## RbKTa2O6 [Amm2]
MACE-MPA-0 (machine-learned potential) results
formation energy: -2.77 eV per atom

## Sc2YAlN4 [C2/m]
DFT-PBE results
formation energy: -1.53 eV per atom

## Cs2RbTaS8 [I-42m]
MACE-MPA-0 (machine-learned potential) results
formation energy: -0.84 eV per atom

## GaAlBN3 [P3m1]
r2SCAN+SOC results
remark: doubtful: it includes the strain energy of another functional's geometry
formation energy: -0.86 eV per atom